Computed values

We ran DFT-LDA on In substituting for Sn in Sn3PbSe4 in Pm-3m (1 in 12) (remark: doubtful) and found that its total spin moment per cell is 0.001 μ_B and its maximum site-projected spin moment is 0.000 μ_B.
We ran GGA-PBEsol on a neutral Si vacancy (site 4 of 4) in GeSi2N4 in Pm (28-atom cell) (remark: doubtful: the moment doesn't fit the electron count, so bands are partly filled on this k-mesh) and found that its total spin moment per cell is 2.99 μ_B and its maximum site-projected spin moment is 0.580 μ_B.
When a Cu dopant on a Ni site in rhombohedral NiO in R3̄m, No. 166 (1 of 14 replaced) is calculated with GGA-PBE, the total spin moment per cell is 1 μ_B and the maximum site-projected spin moment is 1.335 μ_B.
When a neutral Na antisite on the Ta site in trigonal NaLiTa₂O₄ in P3̄m1, No. 164 (32-atom simulation cell, -0.8% equibiaxial strain parallel to (0001)) is calculated with GGA-PBEsol (remark: doubtful), the total spin moment per cell is 0.301 μ_B and the maximum site-projected spin moment is 0.055 μ_B.
When a S dopant on a Br site in rhombohedral NiBrI in R3m, No. 160 (1 of 8 replaced) is calculated with vdW-DF (remark: doubtful: the moment doesn't fit the electron count, so bands are partly filled on this k-mesh), the total spin moment per cell is 0.783 μ_B and the maximum site-projected spin moment is 1.280 μ_B.
When a Sb dopant on a Te site (next to 2 Cd, 1 Mg and 1 Zn) in orthorhombic Mg₂Cd₃ZnTe₆ in C222, No. 21 (doped with 8.33% antimony) is calculated with HSE (remark: doubtful), the total spin moment per cell is 1 μ_B.
When the neutral N vacancy (site 1 of 6) in monoclinic AlB₅N₆ in Cm, No. 8 (periodic cell with 36 atoms) is calculated with DFT-LDA, the total spin moment per cell is 1 μ_B and the maximum site-projected spin moment is 0.189 μ_B.
We ran rev-vdW-DF2 on a neutral vacancy (site 1 of 2) in graphite (C) in P6₃/mmc, No. 194 (periodic cell with 48 atoms) (remark: doubtful) and found that its total spin moment per cell is 0.480 μ_B and its maximum site-projected spin moment is 0.077 μ_B.